Task: estimate the DFT-LDA result for a (0 0 1) slab of orthorhombic PtGe (6.0 Å thick film).
Answer: mean nearest-neighbour distance 2.480 Å, z_max − z_min of the slab's atomic positions 5.116 Å and minimum nearest-neighbour distance 2.454 Å

Q: What does GGA-PBE give for a sheet of Hf2Pt2SeS3Te4?
A: The mean nearest-neighbour distance is 2.556 Å, the height difference Δz between the highest and lowest atoms is 3.463 Å, the unit-cell parameter a is 7.592 Å, the b-axis lattice constant is 12.69 Å, the mean interatomic distance between sulfur and its 3 nearest neighbouring atoms is 2.515 Å and the mean interatomic distance between selenium and its 3 nearest neighbouring atoms is 2.633 Å.

Task: estimate the GGA-PBE result for the (010) surface of CoFe in Amm2 (6.0 Å film).
Answer: mean nearest-neighbour distance 2.414 Å, z_max − z_min of the slab's atomic positions 4.062 Å and minimum nearest-neighbour distance 2.380 Å

Q: What does GGA-PBEsol give for a (10-10) slab of NiZnSn2 in P-3m1, No. 164 (14.4 Å thick film)?
A: The mean nearest-neighbour distance is 2.535 Å, the z_max − z_min of the slab's atomic positions is 12.99 Å and the minimum nearest-neighbour distance is 2.481 Å.

Task: estimate the r²SCAN result for the (11-20) surface of PbZnS2 in R3m (7.8 Å film).
Answer: mean nearest-neighbour distance 2.400 Å, z_max − z_min of the slab's atomic positions 6.248 Å and minimum nearest-neighbour distance 2.255 Å

Task: estimate the GGA-PBE result for a (1 0 0) slab of TiTaSi2 in Immm, No. 71 (8.9 Å thick film).
Answer: mean nearest-neighbour distance 2.565 Å, z_max − z_min of the slab's atomic positions 7.227 Å and minimum nearest-neighbour distance 2.527 Å

Task: estimate the GGA-PBEsol result for a slab model of the (001) surface of CeTe (t ≈ 12 Å, outermost Te atoms replaced with P).
Answer: mean nearest-neighbour distance 2.930 Å, height difference Δz between the highest and lowest atoms 9.077 Å and distance from a substituted site to the nearest host atom in the film 2.813 Å

Task: estimate the GGA-PBEsol result for a (0 1 0) slab of FeNiB2 in P21/m, No. 11 (4.5 Å thick film) (remark: doubtful).
Answer: mean nearest-neighbour distance 1.923 Å, z_max − z_min of the slab's atomic positions 2.912 Å and minimum nearest-neighbour distance 1.769 Å

Task: estimate the GGA-PBE result for a (0 0 1) slab of WMo6 in C2/m, No. 12 (15.7 Å thick film).
Answer: mean nearest-neighbour distance 2.654 Å, z_max − z_min of the slab's atomic positions 14.51 Å and minimum nearest-neighbour distance 2.546 Å

Task: estimate the r²SCAN result for the (110) surface of LiBi in P4/mmm (11.8 Å film).
Answer: mean nearest-neighbour distance 3.118 Å, z_max − z_min of the slab's atomic positions 9.401 Å and minimum nearest-neighbour distance 3.050 Å

Task: estimate the rev-vdW-DF2 result for a nanosheet of PbSnO2 in P21/m, No. 11 (1-layer-thick film).
Answer: mean nearest-neighbour distance 2.219 Å, height difference Δz between the highest and lowest atoms 2.485 Å, unit-cell parameter a 4.111 Å and b-axis lattice constant 7.360 Å

Q: What does GGA-PBE give for a (1 1 0) slab of Ni3Cd2Sn2 in C2/m, No. 12 (3.9 Å thick film)?
A: The mean nearest-neighbour distance is 2.495 Å, the z_max − z_min of the slab's atomic positions is 3.187 Å and the minimum nearest-neighbour distance is 2.452 Å.

Q: What does DFT-LDA give for a (0 1 0) slab of orthorhombic NiGe in Pnma, No. 62 (3.4 Å thick film)?
A: The mean nearest-neighbour distance is 2.326 Å, the z_max − z_min of the slab's atomic positions is 2.567 Å and the minimum nearest-neighbour distance is 2.326 Å.

Q: What does GGA-PBE give for the (101) surface of Ta2Co in I4/mcm (5.8 Å film)?
A: The mean nearest-neighbour distance is 2.525 Å, the z_max − z_min of the slab's atomic positions is 4.224 Å and the minimum nearest-neighbour distance is 2.465 Å.

Q: What does GGA-PBEsol give for a (0 1 0) slab of TaNb2WO8 in Cmm2, No. 35 (7.0 Å thick film)?
A: The mean nearest-neighbour distance is 1.933 Å, the z_max − z_min of the slab's atomic positions is 7.106 Å and the minimum nearest-neighbour distance is 1.852 Å.

Task: estimate the PBE+D3(BJ) result for a nanosheet of ordered In0.5Ga0.5Se0.75Te0.25 in Pm, No. 6 (1-layer-thick film).
Answer: mean nearest-neighbour distance 2.547 Å, height difference Δz between the highest and lowest atoms 5.338 Å, unit-cell parameter a 3.952 Å and b-axis lattice constant 6.857 Å

Task: estimate the GGA-PBE result for a (11-20) slab of HfTaNb2N4 in P3m1, No. 156 (4.5 Å thick film).
Answer: mean nearest-neighbour distance 2.036 Å, z_max − z_min of the slab's atomic positions 3.041 Å and minimum nearest-neighbour distance 1.963 Å

Task: estimate the GGA-PBE result for a (0 1 0) slab of ordered Co2Hf0.5Zr0.5Si2 in C2/m, No. 12 (7.5 Å thick film).
Answer: mean nearest-neighbour distance 2.339 Å, z_max − z_min of the slab's atomic positions 5.942 Å and minimum nearest-neighbour distance 2.205 Å

Q: What does GGA-PBEsol give for a (1 0 0) slab of RuRh5 in C2/m, No. 12 (22.7 Å thick film)?
A: The mean nearest-neighbour distance is 2.633 Å, the z_max − z_min of the slab's atomic positions is 20.61 Å and the minimum nearest-neighbour distance is 2.594 Å.

Q: What does rev-vdW-DF2 give for a nanosheet of BP in P-6m2, No. 187 (4-layer)?
A: The mean nearest-neighbour distance is 1.855 Å, the height difference Δz between the highest and lowest atoms is 10.81 Å and the average spacing between adjacent layers is 3.600 Å.

Q: What does GGA-PBEsol give for a (1 0 0) slab of LiGaS2 in Pmn21, No. 31 (5.7 Å thick film)?
A: The mean nearest-neighbour distance is 2.240 Å, the z_max − z_min of the slab's atomic positions is 4.297 Å and the minimum nearest-neighbour distance is 2.144 Å.

Q: What does GGA-PBE give for the (110) surface of VFeCoSi in F-43m (8.0 Å film) (remark: doubtful)?
A: The mean nearest-neighbour distance is 2.361 Å, the z_max − z_min of the slab's atomic positions is 6.052 Å and the minimum nearest-neighbour distance is 2.268 Å.

Q: What does GGA-PBE give for a (0 1 0) slab of RuMnO4 in Cmmm, No. 65 (12.8 Å thick film) (remark: doubtful)?
A: The mean nearest-neighbour distance is 1.906 Å, the z_max − z_min of the slab's atomic positions is 12.15 Å and the minimum nearest-neighbour distance is 1.859 Å.

Task: estimate the GGA-PBEsol result for the (001) surface of ramsdellite MnO2 in Pnma (9.3 Å film) (remark: not the ground state).
Answer: mean nearest-neighbour distance 1.847 Å, z_max − z_min of the slab's atomic positions 8.903 Å and minimum nearest-neighbour distance 1.766 Å

Q: What does PBE+D3(BJ) give for a sheet of Pb3SnI8 in P2/m (1 layer)?
A: The mean nearest-neighbour distance is 3.224 Å, the height difference Δz between the highest and lowest atoms is 3.830 Å, the unit-cell parameter a is 4.533 Å and the b-axis lattice constant is 15.68 Å.

Q: What does r²SCAN give for a (0 0 1) slab of NaSbO2 in C2/c, No. 15 (6.6 Å thick film)?
A: The mean nearest-neighbour distance is 2.049 Å, the z_max − z_min of the slab's atomic positions is 4.540 Å and the minimum nearest-neighbour distance is 1.901 Å.

Q: What does GGA-PBEsol give for a (1 0 0) slab of monoclinic TiO (9.7 Å thick film)?
A: The mean nearest-neighbour distance is 1.949 Å, the z_max − z_min of the slab's atomic positions is 8.527 Å and the minimum nearest-neighbour distance is 1.815 Å.

Task: estimate the r²SCAN result for a (0 1 0) slab of marcasite-type OsP2 (5.9 Å thick film).
Answer: mean nearest-neighbour distance 2.242 Å, z_max − z_min of the slab's atomic positions 4.498 Å and minimum nearest-neighbour distance 2.238 Å

Q: What does GGA-PBEsol give for a (1 0 1) slab of CoNiSi4 in P4/mmm, No. 123 (6.2 Å thick film)?
A: The mean nearest-neighbour distance is 2.274 Å, the z_max − z_min of the slab's atomic positions is 4.448 Å and the minimum nearest-neighbour distance is 2.252 Å.

Q: What does GGA-PBE give for a (0 0 1) slab of Fe4Co in I4/mmm, No. 139 (14.3 Å thick film)?
A: The mean nearest-neighbour distance is 2.450 Å, the z_max − z_min of the slab's atomic positions is 12.82 Å and the minimum nearest-neighbour distance is 2.448 Å.

Q: What does GGA-PBE give for a (11-20) slab of ordered Hf0.5Zr0.5N in P-6m2, No. 187 (7.9 Å thick film)?
A: The mean nearest-neighbour distance is 2.171 Å, the z_max − z_min of the slab's atomic positions is 6.331 Å and the minimum nearest-neighbour distance is 2.070 Å.

Task: estimate the GGA-PBEsol result for a (0 1 0) slab of ordered PtGe0.5Si0.5 in P21/m, No. 11 (7.3 Å thick film).
Answer: mean nearest-neighbour distance 2.397 Å, z_max − z_min of the slab's atomic positions 5.883 Å and minimum nearest-neighbour distance 2.348 Å